{"formula": "Pd3PtS4", "sg": "P42/m", "xc": "r²SCAN", "net spin moment [Bohr magnetons per atom]": 0.00}
{"formula": "Hg8Cd7CrTe8S8", "sg": "P1", "xc": "r2SCAN+rVV10", "calculated Eg [eV]": 0.00}
{"formula": "rhombohedral Au4 K2 Sr1", "sg": "R-3m, #166", "xc": "r2SCAN+rVV10", "modulus of rigidity (G) [GPa]": 5, "elastic modulus [GPa]": 14}
{"formula": "NbFeBe", "sg": "Imma", "xc": "r²SCAN", "remark": "57% if the elements aren't told apart", "area fraction of the dominant facet family in the Wulff shape [%]": 22}
{"formula": "tetragonal Ga2 N1 Ti6", "sg": "P4/mmm, #123", "xc": "r²SCAN", "volume [A^3/atom]": 14.8}
{"formula": "monoclinic Ag2 S4 Si1 Zn1", "sg": "Pc, #7", "xc": "DD-RSH-CAM with spin-orbit coupling", "calculated DD-RSH-CAM minimum direct gap minus fundamental gap [eV]": 0.13}
{"formula": "tetragonal Ag1 Hg2 In1 Te4(001)", "sg": "I-42m, #121", "xc": "r2SCAN+rVV10", "E_vac − E_VBM [eV]": 5.27}
{"formula": "ε-Fe2N-type W2C", "xc": "r²SCAN", "volume [A^3/atom]": 12.5}
{"formula": "rhombohedral Bi2 Pb3 S4 Te2", "sg": "R-3m, #166", "xc": "r2SCAN+rVV10", "volume [A^3/atom]": 28.8}
{"formula": "ZrTi2O6", "sg": "P-31m", "lab value": "ZrTi2O6 (srilankite, Pbcn): density 4.77 g/cm³", "xc": "r²SCAN", "D_calc [g/cm³]": 4.72, "ΔE vs. competing phases [meV/atom]": 40, "crystal binding energy relative to isolated atoms [eV/atom]": 6.99}
{"formula": "PbC2O4", "sg": "P-1", "xc": "r2SCAN+rVV10", "volume [A^3/atom]": 12.8}
{"formula": "orthorhombic In2 La1 Rh1", "sg": "Cmcm, #63", "xc": "r²SCAN", "bulk modulus [GPa]": 81}
{"formula": "rhombohedral Bi7 Cd16 O48 Sb8 Y1", "sg": "R3, #146", "xc": "r2SCANh", "net spin moment [Bohr magnetons per atom]": 0.00}
{"formula": "tetragonal Ba23 O32 Rb1 Sr8", "sg": "P4/mmm, #123", "xc": "r2SCAN0", "remark": "the magnetic order is undecided", "site magnetic moment (max.) [μB]": 0.48, "magnetic polarization J [T]": 0.01}
{"formula": "monoclinic N4 Sc3 Zr2", "sg": "C2/m, #12", "xc": "r²SCAN", "D_calc [g/cm³]": 5.27, "ΔE vs. competing phases [meV/atom]": 65, "crystal binding energy relative to isolated atoms [eV/atom]": 6.60, "N(EF) [per eV per atom]": 0.29}
{"formula": "ScZrSn", "sg": "P63/mmc", "xc": "r²SCAN", "enthalpy of formation [eV/atom]": -0.58}
{"formula": "Li32TiTa31O64", "sg": "P-6m2", "xc": "r²SCAN", "volume [A^3/atom]": 9.5}
{"formula": "BaS3", "sg": "P21212", "case": "neutral S vacancy, S-rich", "xc": "r2SCAN+rVV10", "formation energy E_f [eV]": 0.61}
{"formula": "rhombohedral As1 In1 Se1 Zn1", "sg": "R3m, #160", "xc": "HSE06 with spin-orbit coupling where it matters, averaged at 300 K, over all directions", "direction-averaged hole mass from HSE06 [m_0]": 0.28}
{"formula": "hexagonal Cs3 I9 Zr2", "sg": "P6_3/mmc, #194", "xc": "r2SCAN+rVV10", "D_calc [g/cm³]": 4.81, "ΔE vs. competing phases [meV/atom]": -5, "crystal binding energy relative to isolated atoms [eV/atom]": 3.36}
{"formula": "cubic Mn3 Ni12 Ta1", "sg": "Im-3m, #229", "xc": "r²SCAN", "net spin moment [Bohr magnetons per atom]": 1.04}
{"formula": "tetragonal Cu1 Ir1", "sg": "P4/nmm, #129", "xc": "r²SCAN", "calculated Eg [eV]": 0.00}
{"formula": "cubic ordered Ta0.75Nb0.25", "sg": "Fm-3m, #225", "xc": "r²SCAN", "bulk modulus [GPa]": 196}
{"formula": "hexagonal As1 Ba3 P2", "sg": "P-62m, #189", "xc": "G0W0 from r2SCAN, before the exciton", "calculated G0W0 band gap without excitonic effects [eV]": 1.53}